Q: What does rev-vdW-DF2 give for the reaction Si(CH3)2(OC(CF3)(CHC(CF3)(O)))* → hfac* + Si(CH3)2* on Cu(111) (hfac: hexafluoroacetylacetonate)?
A: The Si-O bond length in the transition state (breaking bond) is 2.68 angstrom, the magnitude of the TS imaginary frequency with the slab atoms held fixed is 73 cm⁻¹, the total net Bader charge of the adsorbed species in the TS geometry is -0.47 e and the ΔE_ZPE‡ for the forward reaction is 0.00 eV.